First-principles data

* low-density a-InGaZnO4 (ρ = 4.75 g/cm³), Ga atom (neighbours O at 1.81, 1.85 and 1.87 Å; H at 1.62 Å; nearest metal Zn at 2.71 Å; 1.62 Å from the defect) at an O vacancy holding two H (charge +2; as one H on metal and a hydroxyl; the missing O was bonded to 2 In and 1 Ga; nearest metals Ga at 1.7 Å, In at 2.0 Å, In at 2.3 Å, In at 3.6 Å and Zn at 4.6 Å): r2SCAN ΔSCF (remark: not checked against measurements; a learned potential made the glass; without the cell's charged background, about 0.2 eV higher per unit of positive charge) core-level Ga 2p binding-energy shift (relative to its element's mean in the defect-free film) 0.09 eV